Q: What does r2SCAN+rVV10 give for the band of the skeletal bend at N bonded to two C and Hf (mixed with the skeletal bend at Hf bonded to three N and O; 3 modes per cell) at the reacting site after the step Hf(NEtMe)4 → Hf(NEtMe)3* + NEtMe* on bare α-quartz SiO2(0001), closed by siloxane bridges (1.4 nm² cell) (remark: such values missed their lab check in r2SCAN+rVV10; the product may have lower forms)?
A: The harmonic vibrational frequency (intensity-weighted average) is 408 cm⁻¹ and the harmonic frequency ω of the deuterated analog (D for H) is 361 cm⁻¹.

Task: estimate the rev-vdW-DF2 result for the band of the bend of SiH bonded to three Si (2 modes per cell) at the reacting site before the step N-H* + SiMe3(NMe2) → N-SiMe3* + HNMe2 on 2×1-reconstructed (100) face of silicon with each row consisting of identically oriented NH2–Si–Si–H dimers (1.2 nm² cell).
Answer: harmonic vibrational frequency (intensity-weighted average) 591 cm⁻¹

Q: What does r2SCAN meta-GGA give for the vacancy–hydrogen complex (V_O–H_i) in HfO2 [Pca21, No. 29] (charge +1, at a 3-fold site of O, C1 symmetry, local vibrational mode: the 2nd highest of 3) (remark: the H fills the vacancy)?
A: The vibrational frequency in the harmonic approximation is 981 cm⁻¹.

Task: estimate the r2SCAN+rVV10 result for the band of the scissor of CH2 bonded to C and Si (one mode per cell) at the reacting site after the step N-H* + Si(nPr)Cl3 → N-Si(nPr)Cl2* + HCl on β-Si3N4(0001) surface terminated with 6.0 NH2 and 6.0 NH per nm² (1.5 nm² cell) (remark: such values missed their lab check in r2SCAN+rVV10; the product may have lower forms).
Answer: vibrational frequency in the harmonic approximation 1423 cm⁻¹ and harmonic frequency ω of the deuterated analog (D for H) 1050 cm⁻¹